DFT results

compound  symmetry  theory  result
C20H18O2  P21/c, no. 14  r2SCAN+rVV10  nearest-neighbour C–H distance 1.08 angstrom; nearest-neighbour C–O distance 1.36 angstrom; closest C–C contact distance 1.39 angstrom
Sc3Pd2Zn3  P-62m  r2SCAN  real permittivity ε′ at 633 nm -5.6; ε″(633 nm) 15
Sc11Ga4Al9  Cmmm, no. 65  r2SCAN  mean Bader basin volume V_Bader of Sc 12.5 Å³; mean Bader basin volume V_Bader of Ga 25.3 Å³; mean Bader basin volume V_Bader of Al 23.9 Å³
Pd3Ag5  Cmmm, no. 65  r2SCAN  nearest-neighbour Pd–Ag distance 2.81 angstrom; closest Ag–Ag contact distance 2.83 angstrom
CsSbTe2  P21/c  r2SCAN+rVV10  cesium 5p occupation number per atom 6.0; Cs 5p-band center vs. VBM (occupied states) -8.58 eV; antimony 5s occupation number per atom 1.8; Sb 5s-band center vs. VBM (occupied states) -8.83 eV; antimony 5p occupation number per atom 2.9; tellurium 5s occupation number per atom 1.8
Y3SbS6  Cmc21, no. 36  r2SCAN  principal EFG component V_zz at the Sb site -8.48 ×10²¹ V/m²; EFG asymmetry (Sb) 0.22; magnitude of the Sb quadrupole coupling constant 111 MHz; frequency of the uppermost Sb NQR line 33.1 MHz
La3Sc  I4/mmm  r2SCAN  cell volume per atom 33.5 A^3/atom
AgCuGa2Se4  I-4, no. 82  r2SCAN  mean Bader basin volume V_Bader of Ag 22.8 Å³; mean Bader basin volume V_Bader of Cu 15.7 Å³; mean Bader basin volume V_Bader of Ga 14.9 Å³; mean Bader basin volume V_Bader of Se 29.6 Å³
Sc3CoIn3Ge2  P-62m, no. 189  r2SCAN  scandium 3d occupation number per atom 1.9; occupied Sc 3d band center relative to the Fermi level -2.13 eV; cobalt 3d occupation number per atom 8.0; occupied Co 3d band center relative to the Fermi level -1.77 eV; indium 5s occupation number per atom 1.1; occupied In 5s band center relative to the Fermi level -6.66 eV
C4H6ON2S2  P-1, no. 2  r2SCAN+rVV10  mean Bader basin volume V_Bader of C 8.4 Å³; mean Bader basin volume V_Bader of H 5.9 Å³; mean Bader basin volume V_Bader of O 14.3 Å³; mean Bader basin volume V_Bader of N 13.6 Å³; mean Bader basin volume V_Bader of S 27.7 Å³
ScNiRhSi2  I-4m2, no. 119  r2SCAN  ε_2 at 0.5 eV excluding the intraband (Drude) term 64; ε_2 at 0.75 eV excluding the intraband (Drude) term 45; ε_2 at 1 eV excluding the intraband (Drude) term 38; ε_2 at 1.25 eV excluding the intraband (Drude) term 30; ε_2 at 1.5 eV excluding the intraband (Drude) term 22; ε_2 at 2 eV excluding the intraband (Drude) term 17
Mg3TiPd4  P4/mmm  r2SCAN  enthalpy of formation -0.67 eV/atom